Formula & Symmetry & Case & Method & Remark & Surface energy per unit area [J m⁻²] \\
\hline
Nb3WMo6 & P21/m & (010) surface, 4.5 Å film & PET-OMAD-S (machine-learned potential) & - & 2.77 \\
BaMg$_{2}$Ge$_{2}$ (100) surface & I4/mmm & thickness t = 4.6 Å & r2SCAN & - & 0.82 \\
NiAs-type NiPo (10$\bar{1}$0) surface & - & thickness t = 3.6 Å & HSE12s & doubtful: it includes the strain energy of another functional's geometry & 0.28 \\
NiAs-type MgTe & P63/mmc & (11-20) surface, 12.5 Å film & r2SCAN & - & 0.33 \\
LaVO$_{4}$ (001) surface & I4$_{1}$/a & thickness t = 11.9 Å & LDA & doubtful: it includes the strain energy of another functional's geometry & 0.87 \\
Li$_{2}$S (11$\bar{2}$0) surface & P6$_{3}$/mmc & thickness t = 7.8 Å & PET-OMat-S (machine-learned potential) & - & 0.43 \\
stannite Cu$_{2}$HgGeTe$_{4}$ (100) surface & - & thickness t = 15.3 Å & r2SCAN & - & 0.47 \\
FePd$_{2}$Cu (100) surface & I4/mmm & thickness t = 5.8 Å & HISS & doubtful: it includes the strain energy of another functional's geometry & 1.27 \\
LaYAgAl (110) surface & F$\bar{4}$3m & thickness t = 7.8 Å & PBEsol & doubtful: the cell's symmetry or starting geometry may have kept it from a lower structure & 0.98 \\
K$_{2}$LaO$_{6}$At (110) surface & Fm$\bar{3}$m & thickness t = 9.2 Å & HSE06 & - & 0.97 \\
Ti4WGe3 & I4/mcm & (101) surface, 9.0 Å film & HSE06 & doubtful: it includes the strain energy of another functional's geometry & 2.07 \\
Sc$_{2}$GeTe (11$\bar{2}$0) surface & R3m & thickness t = 7.9 Å & HSE06 & doubtful: it includes the strain energy of another functional's geometry & 1.13 \\
Ti$_{2}$Au$_{2}$C (11$\bar{2}$0) surface & R$\bar{3}$m & thickness t = 10.6 Å & HSE06 & doubtful: it includes the strain energy of another functional's geometry & 1.97 \\
Ni$_{2}$SnAs (001) surface & Pmmn & thickness t = 19.5 Å & PBEsol & - & 1.19 \\
HfTi$_{2}$Sb (001) surface & Cmcm & thickness t = 5.9 Å & PBEsol & - & 2.01 \\
RbC (010) surface & Pnma & thickness t = 11.7 Å & PET-OMAD-S (machine-learned potential) & - & 0.25 \\
Ti3Mo2Pt & P4/mmm & (110) surface, 4.4 Å film & r2SCAN & - & 2.29 \\
TiMoSi (001) surface & Pnma & thickness t = 8.0 Å & vdW-DF2 & doubtful: it includes the strain energy of another functional's geometry & 2.03 \\
V$_{4}$Al$_{5}$ (001) surface & I4/mmm & thickness t = 5.3 Å & PET-OMat-S (machine-learned potential) & - & 1.78 \\
PdPb2 & I4/mcm & (100) surface, 17.2 Å film & HISS & doubtful: it includes the strain energy of another functional's geometry & 0.62 \\
Rb$_{2}$PBr$_{5}$ (100) surface & I4mm & thickness t = 19.3 Å & r2SCAN & - & 0.11 \\
UTi2O6 & C2/m & (110) surface, 3.4 Å film & HISS & doubtful: it includes the strain energy of another functional's geometry & 0.82 \\
Ag2SiTe3 & Imm2 & (010) surface, 6.5 Å film & r2SCAN & - & 0.21 \\
CaO$_{2}$ (010) surface & C2/c & thickness t = 3.5 Å & HISS & doubtful: it includes the strain energy of another functional's geometry & 1.02 \\